| Formula | Space group | System | Method | Result | experimental value |
|---|---|---|---|---|---|
| monoclinic Hg2CdTe3 | C2, monoclinic | - | PBE | lattice constant a 7.909 Å; lattice constant c 10.49 Å; density 7.441 g/cm³; mean distance to the nearest neighbour 2.750 Å; mean distance from Cd to its 4 nearest neighbours 2.893 Å | - |
| orthorhombic BaZrO3 | Cmmm, orthorhombic | N-on-O substitution (site 2 of 2), under +0.8% of biaxial strain in the (110) plane, 4.17% N | PBE | lattice constant a 5.953 Å; lattice constant b 6.027 Å; lattice constant c 4.262 Å; mean distance from the doped site to its 2 nearest neighbours 2.165 Å; change in volume per atom 0.097 % | - |
| W4Se5Te3 | P3m1 | Nb substituting for W (site 2 of 4), 1 in 12 | PBE+D3(BJ) | lattice constant a 3.374 Å; lattice constant c 26.16 Å; mean distance from the doped site to its 6 nearest neighbours 2.660 Å; change in volume per atom 0.232 % | - |
| orthorhombic Li2AgCl3 | Immm, orthorhombic | - | PBEsol | lattice constant a 3.673 Å; lattice constant b 5.242 Å; lattice constant c 11.19 Å; density 3.516 g/cm³; mean distance to the nearest neighbour 2.543 Å; shortest distance between two atoms 2.503 Å | - |
| monoclinic W2Mo2Te5Se3 | Cm, monoclinic | Sb-on-Te substitution (site 5 of 5), 10% Sb | PBE+D3(BJ) | lattice constant a 27.15 Å; lattice constant b 3.409 Å; lattice constant c 5.910 Å; mean distance from the doped site to its 3 nearest neighbours 2.752 Å; change in volume per atom -1.250 % | - |
| orthorhombic Y2Sc3N5 | Immm, orthorhombic | Si-on-N substitution (next to 4 Sc and 2 Y), 1 in 15 | r2SCAN | lattice constant a 3.356 Å; lattice constant b 4.760 Å; lattice constant c 16.68 Å; mean distance from the doped site to its 6 nearest neighbours 2.551 Å; change in volume per atom 4.396 % | - |
| Be12Ti | C2/m | - | PBE | lattice constant a 8.445 Å; lattice constant b 7.338 Å; lattice constant c 4.179 Å | - |
| HfNb3O8 | R-3m | - | PBEsol | lattice constant a 3.584 Å; lattice constant c 32.99 Å | - |
| rhombohedral CoNiSi4 | R-3m, rhombohedral | - | PBEsol | lattice constant a 3.777 Å; lattice constant c 18.55 Å | - |
| tetragonal CoPtNi | I4mm, tetragonal | - | PBEsol | lattice constant a 2.623 Å; lattice constant c 10.57 Å | - |
| cubic Ti6IrAu | Pm-3, cubic | - | PBEsol | lattice constant a 4.994 Å | - |
| WTaSe3Te | P3m1 | Sb substituting for W, 1 in 4 | rev-vdW-DF2 | lattice constant a 3.493 Å; lattice constant c 13.12 Å; mean distance from the doped site to its 6 nearest neighbours 2.879 Å; change in volume per atom 3.017 % | - |
| orthorhombic Ga2Al2SbAs3 | Fmm2, orthorhombic | Si-on-Al substitution, 1 in 8 | PBEsol | lattice constant a 8.172 Å; lattice constant b 8.279 Å; lattice constant c 11.47 Å; mean distance from the doped site to its 4 nearest neighbours 2.466 Å; change in volume per atom -0.005 % | - |
| tetragonal BaSrTi2O6 | P4mm, tetragonal | - | PBE | lattice constant a 3.957 Å; lattice constant c 8.177 Å | - |
| Hg2ZnTe3 | - | film, in (010) orientation,, about 13 Å thick ({110} on the underlying cubic axes) | LDA | lattice constant a 4.437 Å; lattice constant b 6.300 Å; mean distance to the nearest neighbour 2.648 Å; height between the outermost atoms 11.31 Å | - |
| trigonal NiTeSe | P3m1, trigonal | - | PBEsol | lattice constant a 3.697 Å; lattice constant c 4.906 Å; density 7.587 g/cm³; mean distance to the nearest neighbour 2.457 Å; shortest distance between two atoms 2.421 Å | NiTeSe (kitkaite, P-3m1): density 7.22 g/cm³ (natural mineral) |